Simulation summary

r2SCAN+rVV10 predicts that the reaction Ru(dmbd)(CO)3 → Ru(dmbd)(CO)2* + CO* (dissociative adsorption; dmbd = 2,3-dimethylbutadiene) on TiN(100) clean surface (1.16 nm² cell) has a zero-point correction to the activation barrier (from the adsorbed state) of -0.04 eV, a zero-point correction to the transition-state energy (relative to the separated reactants) of -0.05 eV and a zero-point correction to the adsorption energy before reaction of 0.00 eV.
r2SCAN+rVV10 predicts that wurtzite AlN with Mg on 16.7% of the cation sites and Hf on 16.7% of the cation sites ((0001) film at -3% biaxial strain, one quasi-random Al32Mg8Hf8N48 cell) has an effective coordination number of Al of 3.9, a mean bond length of Al of 1.879 Å, an effective coordination number of Mg of 3.9, a mean bond length of Mg of 2.030 Å, an effective coordination number of Hf of 3.9 and a mean bond length of Hf of 2.021 Å.
transition-state theory on r2SCAN+rVV10 (no better than guessing on published processes) predicts that the initial uptake of RuO4 after the inhibitor ethanol (100 Pa; a full layer wherever it stays) on uncovered TiN(100) vs. amorphous Si3N4 functionalized with NH2 at 4.3/nm² and NH at 4.3/nm² (precursor at 10 Pa) (remark: this method missed its lab check on sticking probabilities; first steps on ideal surfaces, not a film's selectivity; one patch of a glass that a learned potential made; the limits are for a further step that takes 1 s or no time; the slab has a lower form; this approach missed its lab check on selectivity; uptake on Si3N4 is rough; uptake on TiN(100) is rough) has a lower limit of log10 of the uptake rate on TiN(100) over that on Si3N4 (150 °C) of 7.5, a lower limit of log10 of the uptake rate on TiN(100) over that on Si3N4 (250 °C) of 6.9, a lower limit of log10 of the uptake rate on TiN(100) over that on Si3N4 (350 °C) of 6.4, a upper limit of log10 of the uptake rate on TiN(100) over that on Si3N4 (150 °C) of 10.4, a upper limit of log10 of the uptake rate on TiN(100) over that on Si3N4 (250 °C) of 9.2 and a upper limit of log10 of the uptake rate on TiN(100) over that on Si3N4 (350 °C) of 8.4.
r2SCAN gives an O atom (bonded to 1 In and 2 Ga; 3.41 Å from the defect) at an O vacancy (charge 0; the missing O was bonded to 3 In; nearest metals In at 1.7 Å, In at 1.9 Å, In at 2.6 Å, Ga at 3.4 Å and Ga at 3.5 Å) in amorphous ternary oxide containing indium and gallium in a mole ratio of 1 to 1 (remark: not checked against measurements; a learned potential made the glass; with the core hole its sign may differ) an initial-state O 1s binding-energy shift (relative to its element's mean in the defect-free film) of 0.06 eV and an initial-state O 1s binding-energy shift (relative to the same atom without the defect) of -0.03 eV.
PBE0-D3(BJ)//ωB97X-D3(BJ) gives electron-impact production of Cl⁺ from gaseous BrCl with neutral Br and 2 free electrons in the final state (remark: not checked against measurements) a thermochemical threshold energy at 0 K of 15.21 eV.
CCSD(T)//ωB97X-D3(BJ) predicts that gas-phase ligand exchange between TiF4 and SiCl4 to form TiClF3 and SiCl3F (remark: not checked against measurements; its basis overbinds saddles with such heavy atoms, so the barrier is probably too low) has an activation enthalpy at 298 K (from separated reactants, singlet path) of 74.5 kJ/mol.
PBEsol on rescaled r2SCAN geometries gives a free-standing 0.78 nm diameter [100] nanowire of ZrN (Fm-3m) (18 atoms per repeat, as Zr9N9) (remark: not checked against measurements) an excess energy over the bulk crystal (0 K) of 0.779 eV/atom and an excess energy per nominal surface area (0 K) of 2.04 J/m².
HSE06 gives O-site vacancy in an amorphous InGaZnO4 model cooled at 3 K/ps (168-atom sample no. 8) (remark: a learned potential made the glass; not checked against measurements; corrected for the glass's own relaxation) a long-range migration barrier from the deepest site (charge +2) of 1.76 eV.
r2SCAN+rVV10 predicts that calcium-doped ZrO2 in the polar Pca2_1 phase, Ca on 3.12% of cation sites with compensating V_O on 1.56% of O sites ((111) film at +2% biaxial strain, one quasi-random Zr31CaO63 cell, uniform polarization reversal with the polar and spacer layers swapping roles) (remark: this method missed its lab check; real films switch at far lower fields) has an intrinsic coercive field from the path's steepest slope (forward) of 6.1 MV/cm and an intrinsic coercive field from the path's steepest slope (backward) of 5.1 MV/cm.
TASK on r2SCAN+rVV10 geometries predicts that V-doped 2H-MoS2 (P63/mmc) with 2% of Mo sites substituted (3.7×10²⁰ cm⁻³) (bulk layered crystal, periodic array of neutral dopants, at the undoped r2SCAN+rVV10 lattice, no spin-orbit coupling) (remark: the same calculation in HSE06 missed its lab check; the band edge that is followed isn't the host's outermost in this method) has a calculated change in the band gap (undoped host with as many holes in jellium) of 0.003 eV.
r2SCAN-D4//ωB97X-D3(BJ) gives the gas-phase ligand exchange RhCl3 + BH3 → RhHCl2 + BH2Cl (remark: not checked against measurements; a ground state's spin is unsure; part of the path wasn't followed, so the barrier may be higher) a transition-state enthalpy at 298 K (relative to the separated reactants, singlet path, step 2 of 2) of -151.7 kJ/mol.
RPBE-D3//r2SCAN+rVV10 gives SiF4 adsorbed on Si(111), with one CH3 on each top Si atom (coverage 0.87 per nm², intact) (remark: not checked against measurements) an adsorption energy (negative if bound) of -0.17 eV.
HSE06 on r2SCAN geometries gives an In atom (neighbours O at 2.13, 2.14, 2.16, 2.19, 2.25 and 2.39 Å; nearest metal In at 2.98 Å; 5.56 Å from the defect) at an O vacancy holding one H (charge 0; as H on metal; the missing O was bonded to 1 In and 2 Zn; nearest metals Zn at 1.8 Å, Zn at 2.2 Å, Zn at 2.8 Å, In at 3.0 Å and Zn at 3.3 Å) in In-Ga-Zn oxide (amorphous, 1:1:2 metal atomic ratio) (remark: not checked against measurements; a learned potential made the glass; it may ionize in a larger cell; this method's Ga and In couplings were 30 to 70% too small in two measured radicals; the isotropic part lacks core polarization; this form is never the stable one in HSE06) an isotropic ¹¹⁵In hyperfine coupling of 175 MHz, a principal ¹¹⁵In hyperfine value (smallest in size) of 172 MHz, a principal ¹¹⁵In hyperfine value (middle in size) of 172 MHz and a principal ¹¹⁵In hyperfine value (largest in size) of 182 MHz.
ωB97M-V//ωB97X-D3(BJ) gives the gas-phase addition WO2Cl2 + H2O → WO(OH)2Cl2 (remark: not checked against measurements) an activation enthalpy at 298 K (from separated reactants, singlet path) of 46.4 kJ/mol.
ωB97M-V//ωB97X-D3(BJ) gives removal of one neutral chlorine atom from gaseous SbO2Cl⁻ to leave SbO2⁻ (remark: not checked against measurements) a dissociation energy at 0 K of 2.46 eV.
HSE06 predicts that monoclinic (P21/c) ZrO2 with Ti on 18.8% of the cation sites (stress-free, one quasi-random Zr26Ti6O64 cell) has a mean static permittivity (at fixed strain) of 22.1, a lowest principal static permittivity (at fixed strain) of 17.4, a middle principal static permittivity (at fixed strain) of 22.7 and a highest principal static permittivity (at fixed strain) of 26.2.
r2SCAN ΔSCF on r2SCAN+rVV10 geometries gives an O atom (bonded to N, and to Ta of the surface) of intact adsorbed N2O on distorted cubic TaN(100) without adsorbates (coverage 0.65 per nm²) (remark: its lab check passed, but had no case like this; the thin slab distorts; the surface is metastable, as it has a lower form; the slab is probably too thin, so it may be 0.4 eV off; at best metastable, as a reacted form is lower) a core-level O 1s binding energy (from the Fermi level, calibrated to one measured line) of 530.80 eV.
r2SCAN+rVV10 predicts that an isolated slab of 6 cation layers cleaved from bulk α-Al2O3 (corundum, R-3c) along the (11-20) plane (indexed on a 4.8 × 4.8 × 13.0 Å cell, with 1 H2O taken up on each face per 36 Å² cell) (remark: not checked against measurements) has a spacing between cation layers 1 and 2 (counted from the surface, mean of both faces) of 2.365 Å, a spacing between cation layers 2 and 3 (counted from the surface, mean of both faces) of 2.375 Å and a spacing between cation layers 3 and 4 (counted from the surface, mean of both faces) of 2.376 Å.
RPBE//rev-vdW-DF2 gives HN(CH3)2 adsorbed on Si-terminated Mo5Si3(110) (remark: the same calculation in rev-vdW-DF2 missed its lab check) an adsorption energy (negative if bound) of -0.21 eV and a formation energy (against CH4(g), NH3(g) and H2(g)) of 1.98 eV.
rev-vdW-DF2//r2SCAN+rVV10 predicts that MgCp2 adsorbed on fluorinated β-Ga2O3(010), with 2.9 terminal F and 8.7 bridging F per nm² (coverage 0.73 per nm², intact) (remark: not checked against measurements; partly dissociated, with a bond stretched by over 18%; the surface is metastable, as it has a lower form; a bond of the surface opens) has an adsorption energy (negative if bound) of -3.03 eV.
DD-RSH-CAM predicts that Au on Zn's site in Zn2SnO4 (P4122) (on the 4c site with 4 O neighbours at a mean 1.99 Å) (remark: this method missed its lab check on levels) has an emission width at 300 K (hole capture at charge -1) of 0.59 eV.
RPBE//r2SCAN+rVV10 predicts that the etch reaction FeCl2(s) + H2(g) → FeHCl(g) + HCl(g) of solid FeCl2 (C2/m) (remark: only r2SCAN+rVV10 has a lab check's verdict) has an overall reaction energy per atom removed of 2.34 eV.
CCSD(T)//ωB97X-D3(BJ) gives the NbCl3⁺ + O + 2e⁻ channel in electron ionization of gaseous NbOCl3 (remark: not checked against measurements; some of this molecule's thresholds have a large triples correction) a thermochemical threshold energy at 0 K of 15.64 eV.
ωB97X-D3(BJ) predicts that gaseous InH(OiPr) (name: hydrido(isopropoxo)indium) has a Hirshfeld charge on the In atom of 0.41 e, a Hirshfeld charge on the lone H on the central In of -0.13 e, a Hirshfeld charge on the isopropoxo ligand of -0.28 e, a Hirshfeld spin population on the In atom of 0.67, a Hirshfeld spin population on the lone H on the central In of 0.18 and a Hirshfeld spin population on the isopropoxo ligand of 0.15.